diffusion of the interstitial O along the coincidence interface of tetragonal MoSi2(110) with Ru(0001) (matched at 7:19 surface cells, rotated by 4.2°, Ru strained by 1.6% and 1.3%) was studied in DFT-PBEsol (remark: the same calculation in r2SCAN missed its lab check; an idealized interface), where its defect segregation energy, E_seg, from the MoSi2 bulk to the boundary (negative for attraction) equals -1.50 eV.